formula  space group  functional  result  measured
KPd2(PO4)3  R-3  r2SCAN shifted to the HSE06 gap  n_⊥c (λ = 589 nm) 2.53; index of refraction along c at a wavelength of 589 nm 2.56  -
Ag2Zn2Mo3O12  P1  r2SCAN shifted to the HSE06 gap  principal index of refraction at λ = 589 nm with vibration direction 38° from c 2.13; real part of the refractive index at 589 nm with the electric field 26° off the a axis 2.15; n (λ = 589 nm, E at 23° to b) 2.17  -
monoclinic C₁₂H₁₂Cl₄Cu₂N₆  C2/c  r2SCAN+rVV10 shifted to the HSE06 gap  refractive index n along [010] at λ = 589 nm 1.71; refractive index (589 nm, nearly ⊥ bc plane) 1.94; principal index of refraction at λ = 589 nm with vibration direction 6° from c 2.08  -
monoclinic KNO₂  P2₁/c  r2SCAN shifted to the HSE06 gap  principal index of refraction at λ = 589 nm with vibration direction 32° from c 1.37; refractive index n along [010] at λ = 589 nm 1.51; real part of the refractive index at 589 nm with the electric field 49° off the a axis 1.65  KNO2 (R-3m): refractive index 1.466 (at 589 nm, in the basal plane)
tetragonal Cs₂AuF₆ (cesium gold fluoride)  I4/mmm  r2SCAN shifted to the HSE06 gap  n_⊥c (λ = 589 nm) 1.70; index of refraction along c at a wavelength of 589 nm 1.68  -
monoclinic Fe₂PoCl₈  C2/m  r2SCAN+U+rVV10 shifted to the HSE06 gap  refractive index n along [010] at λ = 589 nm 2.07; real part of the refractive index at 589 nm with the electric field 12° off the a axis 2.22; principal index of refraction at λ = 589 nm with vibration direction 13° from c 2.29  -
rhombohedral TlPr(SO₄)₂  R3̄  r2SCAN shifted to the HSE06 gap  n_⊥c (λ = 589 nm) 1.72; index of refraction along c at a wavelength of 589 nm 1.73  -
triclinic NaMn(CO₃)₂  P1̄  r2SCAN+U shifted to the HSE06 gap  principal index of refraction at λ = 589 nm with vibration direction 46° from c 1.60; RI at 589 nm (other vibration direction at 46° to the c-axis) 1.92; real part of the refractive index at 589 nm with the electric field 21° off the a axis 2.08  -
Na2TlAgCl6  R3  r2SCAN+rVV10 shifted to the HSE06 gap  n_⊥c (λ = 589 nm) 2.21; index of refraction along c at a wavelength of 589 nm 2.30  -
orthorhombic K₃BiP₂S₈  P2₁2₁2₁  r2SCAN+rVV10 shifted to the HSE06 gap  refractive index for 589 nm light polarised parallel to the a-axis 2.35; refractive index n along [010] at λ = 589 nm 2.31; index of refraction along c at a wavelength of 589 nm 2.40  -
In3AlN4  Cm  r2SCAN shifted to the HSE06 gap  refractive index n along [010] at λ = 589 nm 2.49; principal index of refraction at λ = 589 nm with vibration direction 4° from c 2.58; refractive index (589 nm, nearly ⊥ bc plane) 2.65  -
triclinic Sc₂SiO₄(CO₃)  P1̄  r2SCAN shifted to the HSE06 gap  n (λ = 589 nm, E at 20° to b) 1.82; principal index of refraction at λ = 589 nm with vibration direction 23° from c 1.90; refractive index (589 nm, nearly ⊥ bc plane) 1.92  -